{"formula": "potassium hydrogen disilicate (KSi2O4(OH))", "sg": "C2/m", "xc": "r²SCAN", "principal component of the electric field gradient at the hydrogen site [×10²¹ V/m²]": 0.97, "EFG asymmetry parameter η at the H site": 0.08, "absolute value of the nuclear quadrupole coupling constant of hydrogen [MHz]": 0.067, "highest-frequency H NQR line [MHz]": 0.052}